We ran ωB97M-V/SMD//B3LYP-D4 with 12 explicit outer waters on [Mn(H3SiO4)(H2O)5]+ (solvent: water) (octahedral, sextet, ligand bound by 1 O, protonated at O ×3; ligand, in any protonation state: silicate) and found that its total IAO charge of the explicit outer hydration shell is 0.30 e.

When B19 AuCd (space group Pmma) ((010) top surface, current along [100], single crystal with fully diffuse surfaces) is calculated with r²SCAN + a Boltzmann size-effect model (remark: not checked against measurements; its bulk resistivity comes from a calculation that missed its lab check), the thin-film resistivity at 295 K and 5 nm thickness is 16.2 micro-ohm cm, the thin-film resistivity at 295 K and 10 nm thickness is 11.5 micro-ohm cm and the thin-film resistivity at 295 K and 20 nm thickness is 9.08 micro-ohm cm.

When near-interface oxygen vacancy in a-HfO2/a-In2O3 (within non-crystalline In2O3, 6.5 Å from interface no. 1) is calculated with HISS (remark: one site in one model; one charge is only metastable; the glass itself may hold the carrier; a lower structure may be missing; the same calculation in HSE06 missed its lab check), the thermodynamic charge-state transition energy (+2/+1) measured from the valence band top of amorphous In2O3 is 3.31 eV and the thermodynamic charge-state transition energy (+2/0) measured from the valence band top of amorphous In2O3 is 3.21 eV.

We ran DFT-r2SCAN on an In atom (with a share of the trapped electrons; neighbours O at 2.08, 2.21, 2.29 and 2.58 Å; nearest metal Ga at 2.59 Å; 3.55 Å from the defect) at interstitial H (charge -1; as a hydroxyl; nearest metals Zn at 2.4 Å, Zn at 2.5 Å, Ga at 2.5 Å, Ga at 2.5 Å and In at 2.8 Å) in amorphous InGaZnO4 (remark: such values missed their lab check, which had only other elements; a learned potential made the glass; metals trap two of the electrons, and in HSE06 such forms are almost never as stable as charge +1) and found that its ¹¹⁵In quadrupole coupling C_Q (eQV_zz/h) is -476 MHz and its η (EFG) is 0.60.

When substitutional Hf at a site 3.7 Å below the Rh(100) surface is calculated with BEEF-vdW on rescaled rev-vdW-DF2 geometries (remark: the same calculation in rev-vdW-DF2 missed its lab check on pure metals), the Hf-for-Rh substitution energy vs. solid hafnium and rhodium is -2.34 eV.

We ran r²SCAN+rVV10 on a free-standing (11-20) film of 8 cation layers cut from hexagonal (P-3m1) La2O3 (indexed on a 3.9 × 3.9 × 6.1 Å cell, bare) (remark: not checked against measurements; the k-mesh can miss a band edge) and found that its mean IE of the two faces is 4.08 eV, its E_vac − E_CBM averaged over both faces is 0.92 eV and its calculated band gap (counting any surface states) is 3.17 eV.

When a C atom (in CH3; bonded to 3 H, and to 3 Ru of the surface) of the adsorbed product of the step OMe* → O* + CH3* (earlier: OMe is adsorbed alone) on Ru(0001) (clean surface) (adsorption density 0.99 nm⁻²) is calculated with r²SCAN ΔSCF on r²SCAN+rVV10 geometries (remark: not checked against measurements; the product may have lower forms), the core-level C 1s binding-energy shift (relative to C bonded to 3 H and O in gaseous MeOH, after adding the adsorbate-free surface's work function) is -3.35 eV, the initial-state part of the C 1s shift (relative to C bonded to 3 H and O in gaseous MeOH, after adding the adsorbate-free surface's work function) is 0.76 eV and the final-state (screening) part of the C 1s shift (relative to C bonded to 3 H and O in gaseous MeOH, after adding the adsorbate-free surface's work function) is -4.11 eV.

When Os on Pt's site in free-standing monolayer 1T-PtSe2 is calculated with DFT-HSE06 (remark: such sites, shapes and spins missed their lab check), the spin magnetic moment per supercell, charge state -1 is 1 μ_B, the nearest-neighbor Os–Se distance in charge state -1 is 2.51 Å, the Q_B(Os) at q = -1 is 0.57 e, the spin magnetic moment per supercell, charge state -2 is 0.0 μ_B, the nearest-neighbor Os–Se distance in charge state -2 is 2.49 Å and the Q_B(Os) at q = -2 is 0.42 e.

We ran r²SCAN+rVV10 on EtSH adsorbed on α-cristobalite SiO2(101) with 4.9 single silanols per nm² (molecular adsorption, coverage 0.61 nm⁻²) and found that its closest H···S hydrogen-bonding contact, surface O-H as donor is 2.21 Å.

When Sb on Si's site next to interstitial H in diamond cubic Si (space group Fd-3m) (in its lowest form at each charge) is calculated with DFT-HSE06 (remark: the pair may not be bound; a charge isn't stable at this strain), the strain-induced change in formation energy of the defect in charge state +2 with the Fermi level at the valence band maximum, most favourable orientation, (001) biaxial strain of -2% is 506 meV, the strain-induced change in formation energy of the defect in charge state +2 with the Fermi level at the valence band maximum, most favourable orientation, (001) biaxial strain of +2% is 8 meV and the formation enthalpy change of the defect in charge state +2 with uniaxial loading along [110] to -1% strain, preferred orientation, Fermi energy at the valence-band edge is 208 meV.

When the gas-phase reaction HfCl4 + NH3 → HfCl3(NH2) + HCl is calculated with r²SCAN-D4//PBE0-D3(BJ) (remark: not checked against measurements; the saddle lies below the separated products; the barrier from the reactants' complex may be much higher), the single-step enthalpy barrier at 298 K from separated reactants is 63.6 kJ mol⁻¹.

When SrAuCd (space group Pnma) (r2SCAN-relaxed structure, b < a < c) is calculated with PBEsol + Boltzmann transport with a constant relaxation time (remark: the same calculation in r2SCAN missed its lab check on Hall coefficients for a constant mean free path), the ordinary R_H (B ∥ a, B → 0, 295 K) is 5.02 ×10⁻¹⁰ m³/C, the low-field ordinary Hall constant at 295 K for a field applied along the b direction (positive if hole-like) is -2.78 ×10⁻¹⁰ m³/C, the ordinary Hall resistivity per unit field ρ_H/B at 295 K for weak B along c (negative for electron-like conduction) is 0.969 ×10⁻¹⁰ m³/C and the orientation-averaged normal Hall coefficient at 295 K (low field, negative for n-type conduction) is 1.07 ×10⁻¹⁰ m³/C.